Relaxed structures from a DFT study of interstitial H in amorphous In-Ga-Zn oxide (In:Ga:Zn = 1:3:6)

They can include metastable forms and reference structures, such as a clean host or a free molecule. Learned potentials proposed many of the starting structures, and made any amorphous part.

A periodic cell (Ga21HIn7O84Zn42, charge +1), relaxed in r2SCAN:
155
Lattice="12.5287 0 0 0 12.5287 0 0 0 12.5287" pbc="T T T"
Zn 9.256 4.312 0.05
O 4.854 4.191 0.094
O 1.624 5.103 0.094
O 10.367 5.975 0.072
Zn 11.672 1.817 0.238
O 4.608 11.993 0.248
Zn 3.544 5.664 0.435
In 8.444 8.872 0.533
Ga 9.431 12.178 0.61
O 6.509 1.892 0.853
O 7.371 5.103 0.88
O 10.527 3.188 0.953
O 6.604 9.728 1.02
O 3.191 9.36 1.052
O 9.706 10.433 1.246
Ga 6.275 3.633 1.383
Zn 4.952 8.603 1.351
O 0.176 9.959 1.458
Zn 1.869 2.101 1.637
Zn 1.516 8.437 1.636
Zn 4.929 0.751 1.683
O 0.214 0.932 1.663
O 0.1 6.653 1.709
Zn 1.124 11.722 1.808
Ga 1.258 5.234 1.997
Zn 10.69 6.767 2.038
O 9.393 0.643 2.128
O 8.765 7.551 2.06
O 2.949 5.911 2.238
Ga 11.163 10.156 2.46
O 3.308 1.231 2.553
O 0.993 3.572 2.622
Zn 7.962 5.855 2.602
Ga 10.01 3.416 2.683
Zn 7.012 10.765 2.7
O 6.451 12.503 2.652
Ga 7.764 1.25 2.795
O 8.128 3.123 2.766
O 5.222 3.516 2.829
Zn 11.235 0.791 2.976
O 9.916 5.243 3.061
O 4.989 7.948 3.135
O 10.97 8.539 3.304
Ga 3.482 7.013 3.595
O 1.96 8.107 3.602
O 1.959 11.421 3.587
O 11.399 11.534 3.631
Zn 9.053 8.517 3.825
O 10.984 2.463 3.955
Ga 2.741 0.508 4.102
O 7.562 9.675 4.068
Ga 5.302 4.616 4.202
O 6.99 5.449 4.216
Zn 0.073 8.087 4.434
Zn 5.779 9.027 4.498
Zn 2.529 9.78 4.525
In 0.591 3.09 4.643
O 7.813 1.394 4.677
Zn 7.673 3.405 4.757
O 1.169 1.129 4.877
O 4.232 5.895 4.859
Zn 0.308 11.711 4.928
Zn 10.014 5.69 4.959
O 1.572 4.872 5.333
O 4.275 10.025 5.284
O 4.07 0.521 5.367
O 11.697 6.66 5.358
O 8.978 7.369 5.393
O 0.72 9.677 5.436
O 5.741 3.403 5.669
Zn 7.115 6.75 5.671
O 9.108 4.141 5.817
Zn 10.351 2.582 5.915
Ga 8.037 0.296 6.105
Ga 5.133 1.736 6.189
O 11.902 3.688 6.278
Ga 0.102 5.407 6.341
Zn 3.002 5.684 6.363
O 6.327 8.436 6.357
O 8.71 11.15 6.404
Zn 4.744 11.551 6.409
Zn 7.911 9.489 6.665
Zn 10.245 7.739 6.833
O 6.338 0.442 6.912
O 9.568 1.089 6.884
O 3.102 7.5 6.912
Zn 4.451 8.752 6.945
O 12.367 11.765 6.951
Ga 0.263 9.9 7.2
Zn 10.388 11.668 7.297
Zn 5.723 4.418 7.438
O 7.068 5.841 7.383
O 11.104 9.293 7.567
O 3.812 4.628 7.834
In 8.921 4.698 7.842
O 10.514 6.036 7.766
O 4.422 1.95 7.903
O 0.731 6.172 7.905
O 4.325 10.562 8.028
Zn 0.731 0.555 8.113
O 1.275 2.494 8.207
O 8.631 8.495 8.242
Ga 3.011 2.987 8.447
O 7.099 3.399 8.469
Zn 2.031 7.589 8.479
O 1.42 9.433 8.497
Zn 6.161 1.575 8.827
Zn 9.415 1.605 8.789
O 10.131 3.36 8.89
Ga 11.832 6.094 9.039
In 7.135 7.239 8.974
O 11.439 0.871 9.12
Zn 2.532 10.786 9.196
O 9.725 11.294 9.252
In 12.08 2.94 9.383
O 5.404 8.23 9.397
Ga 5.196 10.056 9.544
O 1.95 12.525 9.494
In 10.256 9.193 9.559
O 7.849 1.042 9.734
Zn 3.868 5.455 9.66
O 8.403 5.697 9.844
Zn 8.047 11.684 9.985
Ga 7.21 4.222 10.114
O 3.177 3.619 10.236
O 5.809 5.461 10.216
O 2.717 6.883 10.175
O 12.387 4.86 10.329
O 11.302 7.38 10.252
Ga 11.103 12.071 10.338
O 6.508 10.794 10.448
O 11.747 10.385 10.591
O 5.606 1.937 10.735
O 3.683 9.969 10.732
Zn 4.085 7.985 10.917
Zn 9.562 6.687 11.011
O 8.792 8.486 11.107
O 0.298 2.172 11.234
Zn 1.72 0.701 11.253
O 8.051 3.292 11.441
Zn 1.55 3.618 11.438
H 1.704 7.87 11.366
Ga 7.245 1.588 11.614
Ga 4.241 2.767 11.582
O 10.709 0.254 11.984
In 12.409 6.287 11.997
O 1.031 8.108 12.043
Zn 0.361 10.027 12.006
Zn 6.108 5.819 12.119
O 7.899 12.367 12.127
Zn 6.27 11.252 12.321
O 2.744 2.042 12.37
Ga 3.323 10.769 12.431
O 1.655 11.562 12.355
O 4.799 7.155 12.514

A periodic cell (Ga21HIn7O84Zn42, charge +1), relaxed in HSE06:
155
Lattice="12.5287 0 0 0 12.5287 0 0 0 12.5287" pbc="T T T"
Zn 9.249 4.294 0.045
O 4.827 4.204 0.08
O 1.602 5.097 0.088
O 10.361 5.957 0.053
Zn 11.669 1.81 0.238
O 4.615 11.961 0.271
Zn 3.528 5.677 0.422
In 8.458 8.882 0.544
Ga 9.422 12.188 0.615
O 6.432 1.913 0.795
O 7.353 5.084 0.883
O 10.513 3.174 0.959
O 3.189 9.345 1.04
O 6.619 9.725 1.006
Zn 4.956 8.597 1.347
O 9.695 10.445 1.259
Ga 6.24 3.631 1.369
O 0.168 9.958 1.452
Zn 1.889 2.103 1.646
Zn 1.511 8.432 1.632
Zn 4.945 0.75 1.679
O 0.23 0.936 1.657
O 0.077 6.635 1.697
Zn 1.119 11.716 1.805
Ga 1.248 5.234 1.982
Zn 10.675 6.748 2.029
O 8.763 7.546 2.049
O 9.41 0.637 2.139
O 2.916 5.958 2.209
Ga 11.161 10.161 2.457
O 3.322 1.224 2.559
O 1.014 3.583 2.633
Zn 7.955 5.844 2.592
O 6.488 12.524 2.648
Ga 10 3.407 2.685
Zn 7.025 10.774 2.668
O 8.123 3.095 2.776
O 5.201 3.549 2.818
Ga 7.81 1.231 2.859
Zn 11.26 0.795 2.973
O 9.901 5.23 3.064
O 4.973 7.967 3.14
O 10.962 8.551 3.3
Ga 3.472 7.024 3.578
O 1.95 8.113 3.604
O 1.959 11.431 3.593
O 11.417 11.536 3.621
Zn 9.043 8.515 3.82
O 10.985 2.464 3.947
O 7.556 9.682 4.044
Ga 2.74 0.514 4.101
Ga 5.299 4.625 4.2
O 6.983 5.452 4.217
Zn 0.058 8.102 4.439
Zn 5.78 9.042 4.499
Zn 2.521 9.786 4.519
In 0.597 3.099 4.641
O 7.838 1.396 4.717
Zn 7.667 3.417 4.761
O 4.206 5.891 4.828
O 1.176 1.147 4.867
Zn 0.31 11.71 4.933
Zn 10.019 5.686 4.962
O 4.266 10.025 5.293
O 4.067 0.524 5.367
O 1.575 4.86 5.352
O 11.701 6.659 5.366
O 8.989 7.376 5.394
O 0.717 9.682 5.449
O 5.732 3.4 5.657
Zn 7.138 6.749 5.679
O 9.104 4.14 5.828
Zn 10.349 2.581 5.905
Ga 8.038 0.301 6.143
Ga 5.121 1.74 6.188
O 11.897 3.701 6.244
Ga 0.108 5.406 6.341
O 6.336 8.437 6.348
Zn 3.012 5.685 6.361
O 8.698 11.154 6.422
Zn 4.724 11.555 6.414
Zn 7.924 9.48 6.687
Zn 10.266 7.727 6.838
O 6.332 0.459 6.918
O 9.575 1.089 6.902
Zn 4.458 8.758 6.938
O 3.139 7.48 6.955
O 12.363 11.767 6.957
Ga 0.258 9.909 7.209
Zn 10.383 11.673 7.309
Zn 5.728 4.409 7.433
O 7.075 5.834 7.386
O 11.108 9.288 7.579
O 3.815 4.615 7.828
In 8.927 4.692 7.845
O 10.506 6.028 7.772
O 4.404 1.954 7.89
O 0.716 6.18 7.904
O 4.345 10.559 8.037
Zn 0.724 0.557 8.135
O 1.261 2.503 8.224
O 8.636 8.49 8.26
Ga 3.001 2.988 8.443
O 7.109 3.402 8.463
Zn 2.022 7.593 8.485
O 1.428 9.444 8.488
Zn 6.156 1.577 8.815
Zn 9.425 1.615 8.802
O 10.146 3.368 8.889
Ga 11.825 6.089 9.038
In 7.143 7.23 8.957
O 11.439 0.871 9.149
Zn 2.554 10.784 9.195
O 9.731 11.286 9.265
In 12.079 2.936 9.408
O 5.444 8.232 9.417
Ga 5.212 10.049 9.548
O 1.955 12.52 9.496
Zn 3.865 5.45 9.645
In 10.265 9.192 9.564
O 7.85 1.051 9.734
O 8.395 5.705 9.843
Zn 8.057 11.703 9.995
Ga 7.211 4.227 10.102
O 3.173 3.615 10.227
O 5.807 5.448 10.212
O 2.73 6.884 10.178
O 11.3 7.377 10.243
O 12.375 4.86 10.325
O 6.518 10.806 10.435
Ga 11.101 12.062 10.35
O 11.746 10.382 10.596
O 5.591 1.936 10.706
O 3.704 9.97 10.733
Zn 4.099 7.983 10.91
Zn 9.562 6.703 11.004
O 8.831 8.508 11.135
O 0.3 2.173 11.242
Zn 1.73 0.695 11.257
O 8.037 3.294 11.428
Zn 1.565 3.606 11.44
H 1.697 7.838 11.367
Ga 7.222 1.599 11.599
Ga 4.246 2.771 11.572
O 10.704 0.242 11.992
In 12.393 6.271 11.992
O 1.02 8.08 12.033
Zn 0.37 10.008 12
Zn 6.094 5.807 12.114
O 7.895 12.391 12.135
Zn 6.276 11.25 12.304
O 2.755 2.044 12.363
Ga 3.328 10.757 12.432
O 1.665 11.546 12.351
O 4.806 7.155 12.512
